Within vdW-DF-cx, Hf substituting for Sc in Sc2PBi in R-3m (1 in 14) is found to have a DOS near EF (about ±0.4 eV) of 0.421 states/eV per atom.
Within PBEsol+D3(BJ), a neutral O interstitial in Sn3GeO8 in Cm (36-atom cell, from the pure elements) (remark: doubtful: it includes the strain energy of another functional's geometry) is found to have an energy of formation of 1.37 eV.
Within r2SCAN, a neutral vacancy on the Ag sublattice (14-fold site) in Ag4AlMg3 in R-3m (simulation box of 32 atoms) is found to have a mean outward relaxation of the nearest neighbours around the defect of -0.031 Å and a maximum change in position of a host atom of 0.216 Å.
Within HSE06, a (110) film of AlCo3Pt2 (~8 Å slab cut parallel to {110} of the tetragonal parent structure, with Mn occupying the outermost Al sites) is found to have a magnetic moment per atom of 1.44 μB/atom.
Within PBEsol+D3(BJ), a neutral vacancy on the Al sublattice (site 6 of 6) in Al6As3P2Sb in Pmm2 (simulation box of 24 atoms) (remark: doubtful) is found to have a cell spin magnetic moment of 0.006 μB and a maximum atom-resolved spin moment of 0.001 μB.
Mn on the Cu site in Cu2LaMg6 in P4/mmm (25% Mn-doped) was studied in PBEsol+DMFT, where its max. long-lived d moment (PM state) equals 3.512 μB and its maximum instantaneous local moment of a d shell equals 3.629 μB.
Within vdW-DF-cx, a (110) film of Ag4Zr (t_film ≈ 14 Å, surface ∥ parent {210}_cubic, outermost Ag → Zn) is found to have a work function of 4.15 eV.
an InLa2(001) slab in Pnma (t_film = 19.5 Å) was studied in HSE06, where its theoretical bandgap energy equals 0.00 eV.